Calculated properties

Task: estimate the DFT (r2SCAN) result for Sr3HfZr2O9 [P4/mmm].
Answer: ρ 6.009 g cm⁻³, average nearest-neighbor distance ⟨d_NN⟩ 2.234 Å, a 4.135 Å, unit-cell edge length c 12.41 Å and average Zr-site bond length (6 nearest neighbors) 2.071 Å

Q: What does DFT (PBEsol) give for Cu4InGa3O8 [P-3m1, no. 164]?
A: The theoretical band gap E_g is 0.57 eV.

Task: estimate the EAM (force field) result for L12 MgAg3.
Answer: bulk elastic modulus 84 GPa

Task: estimate the hybrid DFT (HSE06) result for Cs2Sc2SO3 [R-3m].
Answer: theoretical minimum direct band gap 4.073 eV

Task: estimate the DFT (r2SCAN) result for WV3SeTe7 [Pm, no. 6].
Answer: DOS within ~0.4 eV of E_F 0.618 states/eV per atom

Task: estimate the DFT (LDA) result for α′-CoFe.
Answer: DOS within ~0.2 eV of E_F 0.849 states/eV per atom, mean magnitude of the group velocity on the Fermi surface 3.388 10⁵ m/s, spin polarisation in the vicinity of the Fermi level -62.11 % and maximum local spin moment 2.626 μ_B
Experiment gives it an ordered moment of 2.9 μB (for Fe, ordered alloy, neutron diffraction and magnetometer).

Q: What does DFT (PBEsol) give for AgNiPCl [R3m, no. 160] (constrained to the AgNiPBr lattice) (remark: doubtful: the average over energy may be far from the value at the Fermi level itself, and can even change the other way)?
A: The DOS within ~0.2 eV of E_F is 0.638 states/eV per atom.

Q: What does DFT (r2SCAN) give for BaTiO2S [P4/mmm]?
A: The ρ is 5.120 g cm⁻³, the average nearest-neighbor distance ⟨d_NN⟩ is 2.292 Å, the a is 4.104 Å, the unit-cell edge length c is 4.800 Å and the average Ba-site bond length (4 nearest neighbors) is 2.902 Å.